Simulation summary

| formula | case | method | remark | principal ¹¹⁵In hyperfine value (smallest in size) [MHz] | principal ¹¹⁵In hyperfine value (middle in size) [MHz] | principal ¹¹⁵In hyperfine value (largest in size) [MHz] |
|---|---|---|---|---|---|---|
| bixbyite indium oxide | In vacancy defect (Vac<sub>In</sub>), charge -2, spin 1/2, on the In site with 6 O at a mean 2.19 Å, about C1 symmetry, nucleus: In with 6 O at 2.09 to 2.28 Å, 4.91 Å from the atom with the most spin | DFT-HSE06 | this charge is never the stable one; the isotropic part lacks core polarization | -18.9 | -20.6 | -20.6 |